Calculated properties

| compound | case | method | remark | transition-state energy (relative to the separated reactants) [eV] | activation barrier (from the adsorbed state) [eV] |
|---|---|---|---|---|---|
| amorphous SiO2 with 4.1 OH/nm² | reaction MoF6 → MoF5* + F* at a full inhibitor layer of (dimethylamino)trimethylsilane (bound by SiMe3(NMe2) + H* → SiC3H9* + C2H7N; 2.8 per nm²), less one molecule per cell,, simulation cell cross-section 1.45 nm² | rev-vdW-DF2//r2SCAN+rVV10 | not checked against measurements; an unconfirmed saddle; one patch of a glass that a learned potential made; the slab has a lower form | 0.42 | 0.74 |